First-principles data

Calculations on the initial uptake of tetrakis(dimethylamido)molybdenum with no inhibitor on OH-terminated amorphous MoO3 (4.1 groups/nm², a model for natively oxidized Mo) relative to OH-terminated amorphous SiO2 (4.1 groups/nm²) (precursor at 10 Pa) with transition-state theory on optB88-vdW//r2SCAN+rVV10 (no better than guessing on published processes) (remark: r2SCAN+rVV10 missed its lab check on sticking probabilities; first steps on ideal surfaces, not a film's selectivity; one patch of a glass that a learned potential made; the slab has a lower form; this approach missed its lab check on selectivity; uptake on SiO2 may be too high; uptake on oxidised Mo may be too high) yield a log₁₀ of the uptake selectivity ratio, oxidized Mo over SiO2, at 150 °C of 0.0, a log₁₀ of the uptake selectivity ratio, oxidized Mo over SiO2, at 250 °C of 0.0 and a log₁₀ of the uptake selectivity ratio, oxidized Mo over SiO2, at 350 °C of 0.0.